Simulation summary

Q: What does PBEsol give for Al incorporated on the Si sublattice in Ag2CuSiS4 in I-4 (1 out of 4)?
A: The substitution energy E_sub is -0.15 eV.

Q: What does PBEsol give for Cd incorporated on the Pd sublattice in Pd2AuAl in P4/mmm (1 out of 16) (remark: doubtful)?
A: The substitution energy E_sub is 1.20 eV.

Q: What does r2SCAN give for P substituting for S in Ge4SSe3 in P21 (1 in 4) (remark: doubtful: it includes the strain energy of another functional's geometry)?
A: The substitution energy E_sub is 1.53 eV.

Task: estimate the PET-OMAD-S (machine-learned potential) result for Zn incorporated on the Pd sublattice in BaPd3Ga2 in P6/mmm (1 out of 18).
Answer: substitution energy E_sub 0.96 eV

Task: estimate the r2SCAN result for Cu incorporated on the Hg sublattice in CdHgOSe in Pca21 (1 out of 8) (remark: doubtful: it includes the strain energy of another functional's geometry).
Answer: substitution energy E_sub 0.29 eV

Task: estimate the LDA result for Ga incorporated on the Sn sublattice (next to 6 S) in ordered SnS1.2Se0.8 in Cm (1 out of 10).
Answer: substitution energy E_sub 0.28 eV

Task: estimate the PBEsol+D3 result for Ba substituting for K (9-fold site) in K2HZnSbS4 in P-1 (1 in 8) (remark: doubtful: it includes the strain energy of another functional's geometry).
Answer: substitution energy E_sub -0.99 eV

Task: estimate the HSE06 result for Sb incorporated on the Si sublattice (site 1 of 4) in Sn4Si4C3Ge5 in P1 (1 out of 8).
Answer: substitution energy E_sub 0.31 eV

Task: estimate the HSE06 result for Fe substituting for Cu (site 1 of 4) in Mg3ZrCu8 in P3m1 (1 in 24).
Answer: substitution energy E_sub 0.62 eV

Task: estimate the WC result for Tl substituting for Al in Nb3Al2C in P4132 (1 in 8) (remark: doubtful: it includes the strain energy of another functional's geometry).
Answer: substitution energy E_sub 1.40 eV

Q: What does LDA give for Ge incorporated on the Al sublattice in CoAl2S4 in I41/amd (1 out of 8) (remark: not the ground state; doubtful: it includes the strain energy of another functional's geometry)?
A: The substitution energy E_sub is 1.85 eV.

Q: What does PBEsol give for Cu incorporated on the Cd sublattice (next to 3 S and 1 Se) in ordered Mg0.25Cd0.75S0.75Se0.25 in P1 (1 out of 12)?
A: The substitution energy E_sub is 1.50 eV.

Task: estimate the SOGGA11 result for Te incorporated on the P sublattice (site 2 of 3) in GaAlNP in Cm (1 out of 9) (remark: doubtful: it includes the strain energy of another functional's geometry).
Answer: substitution energy E_sub 1.97 eV

Q: What does PET-MAD-S 1.6 (machine-learned potential) give for As incorporated on the Ga sublattice in MAX-phase niobium gallium carbide (1 out of 8)?
A: The substitution energy E_sub is -0.09 eV.

Q: What does vdW-DF3-opt1 give for Pb incorporated on the Pt sublattice in Pt2Al3 in P-3m1 (1 out of 18) (remark: doubtful)?
A: The substitution energy E_sub is 4.55 eV.

Q: What does SevenNet-0 (machine-learned potential) give for Co incorporated on the Pd sublattice in BaPdZn2 in Cmcm (1 out of 8)?
A: The substitution energy E_sub is 1.72 eV.

Task: estimate the PBEsol result for Rh substituting for Ni in B20 NiSi in P213 (1 in 16).
Answer: substitution energy E_sub -0.73 eV

Q: What does HSE06 give for Be incorporated on the Si sublattice (site 2 of 2) in coesite (silicon dioxide) (1 out of 8)?
A: The substitution energy E_sub is 6.90 eV.

Q: What does r2SCAN give for Al incorporated on the Cd sublattice (site 4 of 4) in ordered Cd0.8Zn0.2S0.8Te0.2 in R3m (1 out of 16)?
A: The substitution energy E_sub is 0.11 eV.

Task: estimate the r2SCAN result for Ta incorporated on the Sr sublattice in tetragonal strontium titanium oxide in I4/mcm (1 out of 8).
Answer: substitution energy E_sub 6.13 eV

Q: What does PET-OMAD-S (machine-learned potential) give for Ca incorporated on the Cu sublattice in SrCu2O3 in Cmmm (1 out of 12)?
A: The substitution energy E_sub is -3.87 eV.

Q: What does r2SCAN+SOC give for Sn incorporated on the Nb sublattice (next to 1 C and 5 N) in Ti5Nb3C2N6 in Pm (1 out of 6) (remark: doubtful: it includes the strain energy of another functional's geometry)?
A: The substitution energy E_sub is 5.52 eV.

Task: estimate the SevenNet-0 (machine-learned potential) result for Si substituting for Ga in GaI2 in C2/m (1 in 8) (remark: doubtful: it includes the strain energy of another functional's geometry).
Answer: substitution energy E_sub 0.95 eV

Task: estimate the LDA result for Au incorporated on the Si sublattice in orthorhombic zinc silicon nitride in Pna21 (1 out of 8) (remark: doubtful: it includes the strain energy of another functional's geometry).
Answer: substitution energy E_sub 9.82 eV